Formula	System	Theory	Remark	Result
Sn segregated to the coincidence interface between Cu(111) and Mo(110)	1.11 nm² of interface per solute atom, supercell with 10:8 surface cells, rotation angle 5.3°, in-plane strains in Mo of 0.3% and -1.7%	DFT-r2SCAN	not checked against measurements; an idealized interface, with no sites tried inside the Mo; the conductor would break within itself first	energy change on moving the solute from a substitutional site in bulk copper to the molybdenum fracture surface (negative if bound) -1.62 eV
Rh at the Cu/TiN coincidence phase boundary with (111) planes facing each other and N-terminated TiN	areal solute density 1/0.66 nm⁻², commensurate 4:3 surface cells, θ = 30°, ε(TiN) = -2.4%, -2.4%	DFT-r2SCAN	not checked against measurements; an idealized interface, with no sites tried inside the TiN	surface segregation energy E_seg^surf relative to substitution in bulk Cu, solute on the TiN fracture surface (negative if bound) 0.78 eV